DFT results

formula  symmetry  case  theory  direction-averaged surface stress (tensile positive) [N/m]
ZrTeSeS  P21/m  (10-1) surface, ending in Te over S  r²SCAN+rVV10  0.2
HfZr3N4 (10-11)  R-3m  outermost layer half a plane of Zr, subsurface N, Zr, N and Hf  DFT (r2SCAN)  -0.3
Cd2TeSe (102)  I-42d  outermost layer Cd, subsurface Cd2Te2Se2  r²SCAN+rVV10  0.3
orthorhombic CuS (010)  Cmcm  outermost layer Cu, subsurface S, 2 Cu and 4 S  DFT (r2SCAN)  0.0
Mg2AuAl (10-11)  P6_3/mmc  outermost layer Mg, subsurface MgAl  DFT (r2SCAN)  1.1
Sc7C5  C2/m  (10-2) surface, ending in C over C and Sc  DFT (r2SCAN)  0.4
tetragonal CsPb2Cl5 (102)  -  outermost layer Pb, subsurface 2 Cl  r²SCAN+rVV10  0.0
monoclinic Ta6S (20-1)  -  outermost layer 2 Ta, subsurface 2 Ta and Ta  DFT (r2SCAN)  1.4
Nb6SbTe (111)  Pm-3  outermost layer half a plane of Sb, subsurface 3 Nb  DFT (r2SCAN)  1.4
HfSi (111)  Cmcm  outermost layer Si, subsurface Hf  DFT (r2SCAN)  2.0
YAgTeS (10-14)  R-3m  outermost layer S, subsurface Ag  r²SCAN+rVV10  1.3
EuIrAl4Si2 (001)  P4/mmm  outermost layer half a plane of Eu, subsurface Si  DFT (r2SCAN)  1.8